| Crystal | Space group | System | Functional | Result |
|---|---|---|---|---|
| hexagonal MoClI3 | P63mc, no. 186 | fixed HfClI3 cell | B1WC | computed band gap 1.99 eV |
| tetragonal BaLu2PdO5 | P4/mbm, no. 127 | - | PBEsol | formation energy -2.70 eV per atom |
| orthorhombic Hf2MnNi2 | Immm, no. 71 | - | BEEF-vdW | density of states within about 0.2 eV of the Fermi level 1.072 states/eV per atom; spin polarisation near the Fermi level -12.19 %; largest spin moment on one atom 2.907 μB |
| PbTaNO2 | P4/mmm | on the lattice of BaTaNO2 | r²SCAN | hole mass (harmonic mean over directions) 0.381 m_e; shear modulus (Hill average) 107.5 GPa; Young's modulus (Hill average) 270.1 GPa; elastic constant C11 322.6 GPa; elastic constant C12 96.15 GPa |
| orthorhombic Ba2Sc2O5 | Pbam, no. 55 | at 8 GPa | HSE06 | onset of strong absorption (10 per μm) 6.017 eV; reflectance at 589 nm 10.71 %; refractive index at 589 nm 1.973; extinction coefficient at 589 nm 0.000; refractive index at 193 nm 2.558; extinction coefficient at 193 nm 0.257 |
| Zr5SSe9 | P3m1 | -3% biaxial strain in the (0001) plane | HSE06+D3 | strain normal to the (0001) plane 1.054 % |
| rhombohedral CdMn3Se2Te2 | R3m, no. 160 | fixed CdZn3Se2Te2 cell | PBEsol | density of states within about 0.2 eV of the Fermi level 0.453 states/eV per atom; spin polarisation near the Fermi level -39.73 %; largest spin moment on one atom 4.258 μB |
| CrRh2Pb | I4/mmm | -1% biaxial strain in the (001) plane | r²SCAN | density of states within about 0.4 eV of the Fermi level 0.533 states/eV per atom; largest spin moment on one atom 3.351 μB; energy relative to the unstrained cell 1.953 meV/atom; mean in-plane stress, positive in tension -2.029 GPa |
| Cd6S2Se3Te | Cm | +1.6% biaxial strain in the (001) plane | HSE06 | longest distance from Se to its first shell of neighbours 2.708 Å; strain normal to the (001) plane -1.907 % |
| monoclinic CsMgAlP2 | C2/m, no. 12 | - | HSE06 | volume 27.5 Å³ per atom |
| orthorhombic CoCu3 | Cmmm, no. 65 | fixed CoPt3 cell | HSE06 | computed band gap 0.00 eV |
| Pd6CuAuIn2 | P-1 | - | HSE06 | density of states within about 0.4 eV of the Fermi level 0.273 states/eV per atom |
| tetragonal FeCo4AgGa2 | P4/mmm, no. 123 | fixed FeRh4AgGa2 cell | PBEsol+DMFT | largest lasting moment of a d shell in the paramagnet 2.605 μB; largest instantaneous moment of a d shell 2.802 μB |
| BaSr3Zr4O12 | P-42m | +1% biaxial strain in the (001) plane | GLLB-SC | electron effective mass 0.73 electron masses |
| tetragonal Zr5Ru4In | P4/mmm, no. 123 | uniaxial strain ε = -2.4% along [100] | mBEEF | uniaxial stress, positive in tension -5.758 GPa |
| rhombohedral PdNiF6 | R-3, no. 148 | AFM ↑↑↓↓ | HSE06 | largest spin moment on one atom 1.742 μB; energy relative to the parallel start -3.802 meV per Ni atom |